DFT results

formula; symmetry; case; theory; result
FeCo2Ni; C2/m; uniaxial strain ∥ [010]: -1.5%; EAM (force field); "E_strained − E_unstrained 1.333 meV atom⁻¹; longitudinal stress in uniaxial tension (+) or compression (−) -2.809 GPa"
ordered In0.25Ga0.75Se; P3m1; -; DFT-LDA; effective mass of electrons 0.07 m_0
rock-salt TiN; Fm-3m; +3% biaxial strain in the (001) plane, other dimensions held; PET-MAD-S 1.6 (machine-learned potential); softest optical mode frequency at q = 0 (negative if unstable) 453.2 1/cm
MgCd3ZnTe5; Cm; +2% biaxial strain in the (001) plane; GGA-PBEsol; effective mass of electrons 0.08 m_0